Calculations on Pb2SrSiCl2 (C2/m) with r²SCAN+SOC (remark: doubtful: it includes the strain energy of another functional's geometry) yield an energy relative to the composition-weighted average of Sr3SiCl2 and Pb3SiCl2 in their Immm forms of -186.3 meV atom⁻¹.
Calculations on Pb5SrSi2Cl4 (C2/m) with r²SCAN (remark: doubtful: the cell and its end members may not have kept one structure) yield an energy relative to the composition-weighted average of Sr3SiCl2 and Pb3SiCl2 in their Immm forms of -83.04 meV atom⁻¹.